We ran r²SCAN+rVV10 on KHg2NbMo2Te3Se3 [P31m] (remark: with spin-orbit coupling) and found that its energy above competing phases is 63 meV/atom.
When (PH4)Cl·3HF [R3] is calculated with r²SCAN+rVV10, the volume is 11.3 Å³ per atom.
We ran r²SCAN on ordered Cd0.5Zn0.5Br2 [I41cd] (temperature: 300) and found that its lattice thermal conductivity along c at 300 K by the Boltzmann equation in r2SCAN is 0.26 W/(m K).
When CsLiBe2I3Br3 [P1] is calculated with GW (G0W0@r²SCAN), the calculated band gap is 6.55 eV.